PdPtSi2 (space group No. 26)
functional: r²SCAN
mean atomic volume: 15.0 Å³ per atom

Ba3HfSn2O9 (space group P4/mmm)
functional: MACE-MPA-0 (machine-learned potential)
mean atomic volume: 14.7 Å³ per atom

Co6NiPt (space group No. 187)
functional: SevenNet-l3i5 (machine-learned potential)
mean atomic volume: 11.5 Å³ per atom

AlCl6Cs2Cu (space group No. 123)
functional: PBE
mean atomic volume: 27.7 Å³ per atom

Pb3Se2Te (space group No. 164), (0001)-plane biaxial strain: -0.75%
functional: PBEsol
mean atomic volume: 29.7 Å³ per atom

CdS4TeZn4 (space group No. 160), (0001)-plane biaxial strain: +1%
functional: Stillinger-Weber (force field)
mean atomic volume: 22.9 Å³ per atom

Hf3N8Si3 (space group No. 174)
functional: PET-OMat-S (machine-learned potential)
mean atomic volume: 13.7 Å³ per atom

Si5Ta3 (space group No. 47)
functional: PBEsol
mean atomic volume: 15.2 Å³ per atom